Computed values

formula	symmetry	system	theory	remark	result
Zn₄CdMg₃S₈	P3m1, trigonal	-	DFT (PBEsol)	-	directional harmonic mean hole mass ⟨1/mh*⟩⁻¹ 0.597 mₑ; isotropic shear modulus μ (Hill approximation) 23.81 GPa; aggregate Young's modulus Y (VRH) 63.83 GPa; elastic stiffness constant C11 100.6 GPa; elastic stiffness constant C12 52.68 GPa
SrPbSe2	P4/mmm	-	rSCAN	-	directional harmonic mean hole mass ⟨1/mh*⟩⁻¹ 0.163 mₑ
BiTaK₂O₆	Fm3̄m, cubic	-	DFT (PBEsol)	doubtful	directional harmonic mean hole mass ⟨1/mh*⟩⁻¹ 1.421 mₑ
Li₄Rb₂KCsTe₄	I4mm, tetragonal	-	rev-vdW-DF2	doubtful	directional harmonic mean hole mass ⟨1/mh*⟩⁻¹ 0.798 mₑ
Rb2InBiCl6	R3	-	DFT (PBEsol)	-	directional harmonic mean hole mass ⟨1/mh*⟩⁻¹ 0.291 mₑ; isotropic shear modulus μ (Hill approximation) 5.02 GPa; aggregate Young's modulus Y (VRH) 13.67 GPa; elastic stiffness constant C11 27.02 GPa; elastic stiffness constant C12 17.11 GPa
AuCsO₂	C2/m, monoclinic	-	HLE17	-	directional harmonic mean hole mass ⟨1/mh*⟩⁻¹ 1.710 mₑ
Ga₃AgP₂Se₂	P4̄m2, tetragonal	-	DFT (PBEsol)	-	directional harmonic mean hole mass ⟨1/mh*⟩⁻¹ 0.186 mₑ; isotropic shear modulus μ (Hill approximation) 30.27 GPa; aggregate Young's modulus Y (VRH) 79.54 GPa; elastic stiffness constant C11 123.3 GPa; elastic stiffness constant C12 31.07 GPa
SnZrI5Cl	P1	-	hybrid DFT (HSE06)	-	directional harmonic mean hole mass ⟨1/mh*⟩⁻¹ 0.948 mₑ; isotropic shear modulus μ (Hill approximation) 6.03 GPa; aggregate Young's modulus Y (VRH) 14.84 GPa; highest zone-center phonon frequency of the computed cell 345.7 cm-1; enthalpy of mixing ΔH_mix from the R3̄ end members SnZrCl₆ and SnZrI₆ -3.255 meV atom⁻¹; ν_VRH 0.231
Sr4PbTe5	I4/m	-	GLLB-SC	doubtful	directional harmonic mean hole mass ⟨1/mh*⟩⁻¹ 0.416 mₑ
Sn₂CdBr₆	C2/m, monoclinic	-	rVV10	-	directional harmonic mean hole mass ⟨1/mh*⟩⁻¹ 0.734 mₑ; isotropic shear modulus μ (Hill approximation) 9.65 GPa; aggregate Young's modulus Y (VRH) 25.21 GPa; highest zone-center phonon frequency of the computed cell 153.2 cm-1; ν_VRH 0.306
ZnMg₄O₅	Immm, orthorhombic	-	DFT-LDA	-	directional harmonic mean hole mass ⟨1/mh*⟩⁻¹ 2.056 mₑ
LuFCl₂	C2/c, monoclinic	-	PBEsol+U	doubtful	directional harmonic mean hole mass ⟨1/mh*⟩⁻¹ 1.410 mₑ
Cd₂Si₂PSbAs₂	C2, monoclinic	-	DFT (PBEsol)	-	directional harmonic mean hole mass ⟨1/mh*⟩⁻¹ 0.116 mₑ; isotropic shear modulus μ (Hill approximation) 31.22 GPa; aggregate Young's modulus Y (VRH) 80.87 GPa; highest zone-center phonon frequency of the computed cell 445.8 cm-1; enthalpy of mixing ΔH_mix from the C2 end members Cd₂Si₂PAs₃ and Cd₂Si₂PSb₃ 6.883 meV atom⁻¹; ν_VRH 0.295
lithium aluminum disulfide (LiAlS₂)	R3̄m, rhombohedral	-	DFT (PBEsol)	-	directional harmonic mean hole mass ⟨1/mh*⟩⁻¹ 0.652 mₑ; isotropic shear modulus μ (Hill approximation) 49.07 GPa; aggregate Young's modulus Y (VRH) 118.2 GPa; elastic stiffness constant C11 168.1 GPa; elastic stiffness constant C12 40.18 GPa
TaSr₃N₃	Cmcm, orthorhombic	-	DFT (r2SCAN)	doubtful	directional harmonic mean hole mass ⟨1/mh*⟩⁻¹ 1.379 mₑ
InAsS₃Se	P1, triclinic	-	DFT (r2SCAN)	-	directional harmonic mean hole mass ⟨1/mh*⟩⁻¹ 0.923 mₑ
Zn₂Mg₂STe₃	Pmm2, orthorhombic	-	DFT (r2SCAN)	-	directional harmonic mean hole mass ⟨1/mh*⟩⁻¹ 0.505 mₑ; highest zone-center phonon frequency of the computed cell 338.7 cm-1; enthalpy of mixing ΔH_mix from the Pmm2 end members Mg₄STe₃ and Zn₄STe₃ 18.43 meV atom⁻¹
GaPtNb	F4̄3m, cubic	-	DFT (PBEsol)	doubtful	directional harmonic mean hole mass ⟨1/mh*⟩⁻¹ 0.174 mₑ
NbLuS₄	C2/c, monoclinic	-	HLE17	-	directional harmonic mean hole mass ⟨1/mh*⟩⁻¹ 0.546 mₑ
potassium nitrite (KNO₂)	C2, monoclinic	-	DFT-LDA	doubtful	directional harmonic mean hole mass ⟨1/mh*⟩⁻¹ 4.772 mₑ
AgCu₂RbTeSe	Cm, monoclinic	-	DFT-LDA	-	directional harmonic mean hole mass ⟨1/mh*⟩⁻¹ 0.408 mₑ; isotropic shear modulus μ (Hill approximation) 11.56 GPa; aggregate Young's modulus Y (VRH) 29.35 GPa; highest zone-center phonon frequency of the computed cell 324.8 cm-1; enthalpy of mixing ΔH_mix from the P3m1 end members RbCu₃TeSe and RbAg₃TeSe -5.051 meV atom⁻¹; ν_VRH 0.269
LuBa₂PO₆	Fm3̄m, cubic	-	DFT (r2SCAN)	doubtful	directional harmonic mean hole mass ⟨1/mh*⟩⁻¹ 1.866 mₑ
AgK₃Rb₂O₂Te	Pmm2, orthorhombic	-	AM05	doubtful	directional harmonic mean hole mass ⟨1/mh*⟩⁻¹ 1.990 mₑ
Ti₂HfMg₃N₆	C2/m, monoclinic	-	DFT (r2SCAN)	-	directional harmonic mean hole mass ⟨1/mh*⟩⁻¹ 0.435 mₑ
LiNaTe	F4̄3m, cubic	-	mTASK	-	directional harmonic mean hole mass ⟨1/mh*⟩⁻¹ 0.860 mₑ
Nb₂Se₅	Fdd2, orthorhombic	-	DFT (r2SCAN)	doubtful: this method may have relaxed the cell to another structure than the given one	directional harmonic mean hole mass ⟨1/mh*⟩⁻¹ 1.308 mₑ
IrBa₂H₅	I4mm, tetragonal	-	r2SCAN+rVV10	doubtful	directional harmonic mean hole mass ⟨1/mh*⟩⁻¹ 3.913 mₑ
ThLi₂Rb₂O₄	C2/m, monoclinic	-	DFT (PBEsol)	doubtful	directional harmonic mean hole mass ⟨1/mh*⟩⁻¹ 3.434 mₑ
AlInN₂	P3m1, trigonal	[0001] axis strained uniaxially by +1.5%	PBEsol+D3(BJ)	-	directional harmonic mean hole mass ⟨1/mh*⟩⁻¹ 0.368 mₑ
AlKSe₂	C2, monoclinic	-	DFT (r2SCAN)	doubtful	directional harmonic mean hole mass ⟨1/mh*⟩⁻¹ 2.083 mₑ
YCdRbCl₆	P312, trigonal	-	r2SCAN-L	doubtful	directional harmonic mean hole mass ⟨1/mh*⟩⁻¹ 6.754 mₑ
ThBaRb₂Se₄	P2/m, monoclinic	-	TASK	doubtful	directional harmonic mean hole mass ⟨1/mh*⟩⁻¹ 0.915 mₑ